Compound	Symmetry	Functional	Remark	Energy of mixing from Pt2Si and Ni2Si in the P-62m structure [meV/atom]
NiPtSi	P-62m	PBEsol	doubtful: the cell and its end members may not have kept one structure	27.15